Simulation summary

According to r2SCAN+rVV10, GaN(0001) with OH on three of every four top Ga atoms and H2O on the fourth, with adsorbed SiH3(NiPr2) (0.95 intact molecules per nm²) (remark: the slab has an unscreened polarization field; the surface is metastable, as it has a lower form) has a shortest nonbonded distance from adsorbate H to surface H of 2.09 Å.